DFT results

ordered Cd0.4Zn0.6S0.6Se0.4 (space group R3m), +0.8% uniaxial strain parallel to [0001]
functional: DFT (PBEsol)
energy relative to the unstrained cell: 0.365 meV/atom
uniaxial stress, positive in tension: 0.748 GPa